Calculated properties

scalar-relativistic ωB97M-V predicts that the N + Lu system (two neutral atoms in free space) (lowest electronic state found, spin-unrestricted) (remark: unlike r2SCAN's) has a net number of unpaired spins (0.7 Å apart) of 0.00, a net number of unpaired spins (1.3 Å apart) of 0.00 and a net number of unpaired spins (1.4 Å apart) of 0.00.
ωB97M-V//ωB97X-D3(BJ) predicts that gas-phase negative ion formation via e⁻ + IrClBr3 → IrClBr2⁻ + Br (remark: not checked against measurements; a ground state's spin is unsure) has a thermochemical threshold energy at 0 K of -1.93 eV.